Simulation summary

compound  space group  method  remark  net magnetic moment [μB per atom]
CdZn4S5  #82  DFT (r2SCAN)  -  0.00
η2-CuAl  -  DFT (r2SCAN)  -  0.00
Ti2NbAl5  #139  DFT (r2SCAN)  -  0.00
Y4Mg3O9  R32  DFT (r2SCAN)  -  0.00
Nd2ScSi2  #127  DFT (r2SCAN)  4f moments left out  0.09
CaPbF4  #123  DFT (r2SCAN)  -  0.00
HfTa3C4  Pm-3m  DFT (r2SCAN)  -  0.00
MgSc2O4  #62  DFT (r2SCAN)  -  0.00
Sc4GaTe3  #221  r2SCAN+rVV10  -  0.00
TiNb3C4  Cmmm  DFT (r2SCAN)  -  0.00
TiW7  #123  DFT (r2SCAN)  -  0.00
MnFe4Ga  #2  DFT (r2SCAN)  -  2.31
Rh7Ir2  #162  DFT (r2SCAN)  -  0.00
HgNi2Se3  #164  DFT (r2SCAN)  -  0.00
Sr2NiNbO6  #87  DFT (r2SCAN)  the magnetic order is undecided  0.00
Co2CuGe2  #187  DFT (r2SCAN)  -  0.00
CaCd(CO3)2  #148  DFT (r2SCAN)  -  0.00
anti-K2NiF4-type Ca4As2O  -  r2SCAN+rVV10  -  0.00
Mg2InSbO6  #146  DFT (r2SCAN)  -  0.00
Y3ThN4  Cmmm  DFT (r2SCAN)  -  0.00
CdGaON  #29  r2SCAN+rVV10  -  0.00
ScAlCO  #166  DFT (r2SCAN)  -  0.00
Ni7Ir  #225  DFT (r2SCAN)  -  0.76
Sc5O2  #12  DFT (r2SCAN)  -  0.00